With r2SCAN on HSE06 geometries, we obtain for S on O's site next to a vacancy of Zn in wurtzite ZnO (P63mc) (charge +1, spin 1/2, about C1 symmetry, nucleus: O with 4 Zn at 1.92 to 1.99 Å, 3.15 Å from the atom with the most spin) (remark: in a test radical the isotropic part was over 25% off the all-electron value) a ¹⁷O isotropic hyperfine coupling constant of -7.25 MHz and an anisotropic ¹⁷O hyperfine coupling constant b (A∥ = a + 2b) of -3.79 MHz.